First-principles data

When the reaction O-H* + TiCl4 → O-TiCl3* + HCl on non-crystalline TiO2 with 4.1 surface OH groups per square nanometer (A = 1.46 nm² per cell) is calculated with r2SCAN+rVV10 (remark: not checked against measurements; one patch of a glass that a learned potential made), the reaction energy (from the separated reactants to the adsorbed products) is -1.27 eV, the reaction energy (from the separated reactants to the separated products) is -0.79 eV and the desorption energy of the gaseous product is 0.48 eV. When the aqueous reaction HCl + Si(OH)3(OHf(OH)3) → Si(OH)4 + HfCl(OH)3 (undissociated molecules at 1 mol/L in pure water, no explicit solvent) is calculated with ωB97M-V/SMD//B3LYP-D4 (remark: checked against only a few measurements), the Gibbs energy of reaction at 25 °C is -26.4 kJ/mol and the electronic energy of reaction is -26.3 kJ/mol. We ran PBEsol on r2SCAN geometries on Hf migration by the vacancy mechanism in Mo (Im-3m) (on Mo's site, paired with a vacancy of Mo) (remark: not checked against measurements) and found that its migration barrier (in all three dimensions) is 1.31 eV, its top of the highest hop in which the guest moves (above the lowest guest-vacancy pair) is 0.89 eV and its solute-vacancy binding energy (positive if they attract) is 0.07 eV. When the formation of the loosely bound complex GeF3(NH3)⁻ and a free F atom by DEA to GeF4(NH3) in the gas phase is calculated with r2SCAN-D4//ωB97X-D3(BJ) (remark: not checked against measurements), the thermochemical threshold energy at 0 K is 1.99 eV. We ran r2SCAN+rVV10 on zinc blende Ga0.75Sc0.25N doped with 16.7% In on the cation sites (zero stress, one Ga28Sc12In8N48 special quasirandom structure (SQS)) and found that its mean Bader charge of Ga is 1.63 e, its mean Bader charge of Sc is 1.88 e, its mean Bader charge of In is 1.51 e and its mean Bader charge of N is -1.67 e. We ran r2SCAN+rVV10 on the reaction Al(acac)2* + F* + Hacac(g) → Al(acac)3* + HF(g) at a top Al atom (originally bonded to 3 O and 3 F) on fluorinated α-Al2O3(0001), with 15.3 F per nm² (1.37 nm² cell) (remark: not checked against measurements; a state may be metastable) and found that its reaction energy of the ligand's uptake is 0.73 eV. When the (010) 180° domain wall in orthorhombic Pca21 HfO2 (with the tetragonal pattern reversed and the polar layers shifted by half a cell) is calculated with HSE06 on r2SCAN+rVV10 geometries (remark: not checked against measurements; the cell's two walls differ; a lower form on the path isn't counted), the wall energy is 362.1 mJ/m² and the barrier for the whole wall to move one step (with oxygen staying in its cation tetrahedron) is 270.4 mJ/m². When the surface reaction Ta(CH3O)(NH3)(ads) → Ta(CH3OH)(NH2)(ads) on N-terminated ε-TaN(10-11) is calculated with harmonic transition-state theory on RPBE//rev-vdW-DF2, the log10 of the forward rate constant in s⁻¹ (200 °C) is 0.2, the log10 of the forward rate constant in s⁻¹ (300 °C) is 2.2, the log10 of the forward rate constant in s⁻¹ (400 °C) is 3.7 and the log10 of the backward rate constant in s⁻¹ (300 °C) is 9.5. When the reaction SiH2Cl2(g) + H* → SiH2Cl* + HCl(g) (exchange with a surface group; the two bonds swap partners) at a surface C atom at a step's edge on step-and-terrace 4H-SiC(0001) surface, H-covered, with a step height of one bilayer (A = 2.62 nm² per surface cell) is calculated with ωB97M-V//r2SCAN+rVV10 (remark: not checked against measurements), the activation barrier (from the adsorbed state) is 3.56 eV, the transition-state energy (relative to the separated reactants) is 3.18 eV, the reverse barrier (from the adsorbed products) is 2.28 eV and the overall barrier (largest rise from any state to a later one, desorption included) is 3.56 eV. When the Ru + Au system (two neutral atoms in free space) (lowest-energy state found, classical scattering from the repulsive branch, as a function of c.m. collision energy) is calculated with scalar-relativistic PBE0 (remark: not checked against measurements), the momentum-transfer cross section (at 100 eV) is 5.21 Å², the momentum-transfer cross section (at 300 eV) is 3.44 Å², the momentum-transfer cross section (at 1000 eV) is 2.04 Å² and the momentum-transfer cross section (at 3000 eV) is 1.15 Å². When the 180° domain wall on (11-20) in wurtzite Al0.750Sc0.125Y0.125N (the armchair inversion boundary, one random arrangement of 240 sites) is calculated with r2SCAN+rVV10 (remark: not checked against measurements), the wall energy is 242 mJ/m² and the mean barrier for the wall to move one step, held flat is 206 mJ/m². When the reaction Ti(N(CH3)2)3Cp(g) + Si2Cl6(g) + 4 H2(g) → TiSi2(s) + 3 CH3NCH2(g) + 5/2 C2H4(g) + 6 HCl(g) is calculated with r2SCAN+rVV10//rev-vdW-DF2 (remark: this method missed its lab check, putting depositions too far uphill), the electronic reaction energy is 9.23 eV, the reaction free energy with each gas at 1 bar (200 °C) is 4.66 eV, the reaction free energy with each gas at 1 bar (300 °C) is 3.76 eV and the reaction free energy with each gas at 1 bar (400 °C) is 2.87 eV. We ran DFT-r2SCAN on a monolayer of GeS isostructural with SnS (geometry optimization started from a polar phase) (remark: not checked against measurements) and found that its lattice constant along the armchair axis is 4.690 Å, its lattice constant along the zigzag axis is 3.535 Å, its thickness between its outer atomic planes is 2.60 Å, its polar displacement of the metals along the armchair axis is 0.739 Å, its in-plane 2D polarization is 557 pC/m and its effective charge of a metal atom over its polar displacement is 3.9 e. When Si–N bond cleavage by aqueous NH2O⁻ in the silicon nitride cluster model Si(OH)3-NHSiH3 (1 M etchant, 3 more waters treated explicitly, associative channel) is calculated with LC-ωPBE-D3(BJ)/SMD//B3LYP-D4 (remark: this method missed its lab check), the Gibbs energy of the reactant complex relative to the separated reactants (25 °C) is -14.2 kJ/mol, the Gibbs energy of the first transition state relative to the separated reactants (Si-O forms, 25 °C) is 24.6 kJ/mol, the Gibbs energy of the first intermediate relative to the separated reactants (adduct, 25 °C) is -4.5 kJ/mol, the Gibbs energy of the second transition state relative to the separated reactants (H transfer, 25 °C) is 38.8 kJ/mol, the Gibbs energy of the second intermediate relative to the separated reactants (adduct, 25 °C) is 32.9 kJ/mol and the Gibbs energy of the product complex relative to the separated reactants (25 °C) is -25.2 kJ/mol. We ran r2SCAN+rVV10 on polar orthorhombic ZrO2 (Pca2₁) with N on 3.12% of anion sites, charge-compensated by vacancies on 1.56% of O sites (no applied stress, Zr32O61N2 supercell, polarity inversion in 32 f.u. via the lowest-energy unconstrained route found) and found that its volume per cation site (at the transition state) is 33.94 Å³ and its theoretical band gap (at the transition state) is 3.9 eV. When gaseous MoO(OH)I3 is calculated with ωB97X-D3(BJ), the dipole moment is 1.87 D.